Simulation summary

crystal & space group & case & method & remark & result \\
\hline
Ni2Si & Pnma & solute Sc atoms, rich limits set by the pure elements or spontaneous vacancies, ignoring other compounds & PBEsol on r²SCAN geometries & the same calculation in r2SCAN missed its lab check & Ni-rich equilibrium activation enthalpy of diffusion via V_Ni, with its most stable site as the zero of energy 4.44 eV; equilibrium activation energy for diffusion by the Ni vacancy mechanism, relative to its most stable site (Si-rich limit) 1.83 eV \\
bare monoclinic ZrO2(001) & - & ordered monolayer of the carboxylic acid C7H6O2 (R-COOH → RCOO* + H*, R = phenyl, H* on a surface anion), 2.48 molecules per nm², 2 per cell & rev-vdW-DF2 & this kind of calculation missed its lab check; such tilts were far too large; includes a rearrangement of the surface & average tail tilt angle from the surface normal 28.5 ° \\
Nb4N3 & I4/mmm & Bi-for-N substitution, the lowest of the inequivalent sites & DFT-r2SCAN & not checked against measurements & E_sol(Bi) vs. bulk Bi and N2 11.20 eV \\
amorphous InGaZnO_x (In/Ga/Zn molar ratio 4/1/1) & - & O atom (bonded to 3 In at 2.12 to 2.21 Å), defect-free, quenched sample 6 & r²SCAN with semicore states & such values missed their lab check; a learned potential made the glass & ¹⁷O quadrupole coupling constant (C_Q) 2.14 MHz \\
single W adatom on bare rutile TiO2(110) & - & unreacted with the surface & HSE06+D3(BJ)//r²SCAN+rVV10 & the same calculation in r2SCAN+rVV10 missed its lab check; rests on an intact structure that is metastable against reacting with the surface; the program warned about an electronic state; depends on the slab's thickness & E_bind vs. free atom (> 0 if bound) 3.29 eV \\
a-SiO2/1L-MoS2 heterostructure & - & O atom (bonded to 3 Si at 1.76 to 1.80 Å; 4.4 Å from the defect's centre; 5.5 Å into the amorphous SiO2 from the interface) at an O vacancy (charge +2; 1.8 Å into the amorphous SiO2 from the interface) in a stack & PBEsol ΔSCF on HSE06+D3(BJ) geometries & atoms' shifts narrowly missed their lab check; one small model of the interface; includes a wider rearrangement of the stack & O 1s core-electron binding energy shift (ΔCEBE), zeroed at the interior average of the amorphous SiO2 film without the defect 3.28 eV; initial-state O 1s CLS vs. the mean line of the defect-free a-SiO2 interior 3.76 eV; core-hole relaxation contribution to the O 1s chemical shift vs. the defect-free a-SiO2 interior average -0.48 eV \\
additional F atom in a-Ru72B28 & - & mean over cells, without zero-point energy & PBEsol on rescaled r²SCAN geometries & not checked against measurements; a most stable site has a host atom moved to another place, and a lower one may have been missed; a site's energy may be too low, if the glass itself settled; a learned potential made the glass & solution energy per atom at the energetically most favourable site, relative to F2(g) -0.38 eV \\
N2H4* on Rh(211) with C5H5 preadsorbed at 1.7 nm⁻² & - & 1.78 nm² cell & rev-vdW-DF2 & the search may have missed a lower arrangement of the layer & smallest bond length between N of the adsorbate and Rh of the surface 2.17 Å; maximum N–H bond distance in the adsorbate 1.04 Å; nitrogen–nitrogen bond length in the adsorbate 1.46 Å \\
amorphous InGaZnO_x (In/Ga/Zn molar ratio 3/1/1) & - & O atom (neighbours Ga at 1.93 Å (which has 5 O), In at 2.07 Å (6 O), In at 2.19 Å (6 O)), defect-free, quenched sample 7, 1 eV broadening, energy scale calibrated to ZnO's measured peak & r²SCAN with a full core hole & such values missed their lab check; a learned potential made the glass & X-ray absorption onset E_onset at the O K edge (0.25 Mb criterion) 531.62 eV; centre of gravity of the oxygen K-edge X-ray absorption spectrum over 528–548 eV 538.57 eV; E_peak (O K-edge XAS, peak 1 of 3) 534.3 eV; energy of the 2nd of 3 maxima in the oxygen K-edge X-ray absorption spectrum 537.1 eV; energy of the 3rd of 3 peaks in the O K-edge XAS spectrum 542.9 eV \\
amorphous SiO2 of ordinary density, built by bond switching & - & reaction Si-O + HBr → Si-Br + H-O of one molecule with one Si-O bond, at one 1.6 Å bond picked as typical, with the attacked Si bonded to 4 O, and the leaving O to 2 Si at an angle of 155° to the bond & r²SCAN+rVV10 & this method missed its lab check on reaction energies; the glass is a bond-switching model; the attacked bond doesn't fully break & energy change on reaction, starting from the free gas and the gas-free glass (negative when favoured) 1.40 eV \\
w-ZnS:Cd with Cd at 41.7% of cation sites & - & stress-free, one quasi-random Zn28Cd20S48 cell, uniform polarization reversal through the layered hexagonal structure & r²SCAN+rVV10 & - & mean anion displacement between the two polarization states, relative to the cations 1.614 Å; mean effective charge of an anion over its switching displacement -1.98 e \\
reaction SiOCH3* → CH3O* + Si* on Si-terminated ZrSi2(021) (axes c < a < b) & - & - & RPBE//rev-vdW-DF2 & not checked against measurements & energy of reaction with all species adsorbed separately -0.14 eV \\
amorphous ternary oxide containing gallium and zinc in a mole ratio of 1 to 5 & - & Zn atom (neighbours O at 1.97, 1.99 and 2.03 Å; nearest metal Zn at 2.54 Å; 4.5 Å from the defect) with the most spin in its sphere at an O vacancy holding one H (charge 0; as H on metal; the missing O was bonded to 2 Ga and 1 Zn; nearest metals Ga at 1.9 Å, Ga at 2.1 Å, Zn at 2.5 Å, Zn at 2.8 Å and Zn at 2.8 Å) & DFT-r2SCAN & a learned potential made the glass; it may ionize in a larger cell; this form is never the stable one in HSE06 & N_s↑ − N_s↓ in the atom's PAW sphere 0.083 electrons; on-site p spin magnetisation within the PAW radius 0.056 electrons; on-site d spin population (PAW sphere) 0.008 electrons \\
gaseous ReF5 & - & name: rhenium pentafluoride & binary-encounter-Bethe (BEB) theory on G0W0 levels//ωB97X-D3(BJ) & not checked against measurements & Maxwellian electron-impact ionization rate coefficient at T_e = 2 eV 5.6e-17 m³/s; Maxwellian electron-impact ionization rate coefficient at T_e = 3 eV 6.5e-16 m³/s; Maxwellian electron-impact ionization rate coefficient at T_e = 5 eV 6.2e-15 m³/s; Maxwellian electron-impact ionization rate coefficient at T_e = 10 eV 4.5e-14 m³/s \\
polar orthorhombic (Pca21) HfO2 with La on 12.5% of the cation sites and compensating vacancies on 3.12% of the O sites & - & (001) film at 0% biaxial strain, one quasi-random Hf28La4O62 cell, lowest unconstrained path found for polarization reversal in 32 formula units & DFT-PBEsol & not checked against measurements & polarisation switching barrier 74.9 meV per formula unit \\
ML WSe2 & - & one impact of a neutral 25 eV Ar atom, incident along the normal, aimed at a point 0.1 Å from the highest W atom, on a line that passes 1.84 Å from Se at the top and 1.87 Å from Se at the top, slab at 0 K, depths below the host's highest atom, negative above it & r²SCAN molecular dynamics & one trajectory, not a mean & E_k(slab) after 45.4 fs 8.64 eV; E_k(slab) after 63.8 fs 7.83 eV; E_k(slab) after 77 fs 5.91 eV; E_k(slab) after 89.3 fs 5.29 eV; E_k(slab) after 101.4 fs 5.28 eV; E_k(slab) after 113.5 fs 5.39 eV \\